Formula  System  Theory  Remark  O 1s core-level binding energy shift relative to the O average in the defect-free film [eV]
InGaZnO₄ (amorphous)  O atom (neighbours Ga at 1.84 Å (which has 4 O), Zn at 1.95 Å (4 O), In at 2.09 Å (5 O); 2.58 Å from the defect) at an O vacancy holding one H (charge +1; as H on metal; the missing O was bonded to 1 In, 1 Ga and 1 Zn; nearest metals Zn at 2.0 Å, Ga at 2.0 Å, In at 2.5 Å, Ga at 2.7 Å and Ga at 3.1 Å)  r2SCAN ΔSCF  not checked against measurements; a learned potential made the glass; without the cell's charged background, about 0.2 eV higher per unit of positive charge  0.44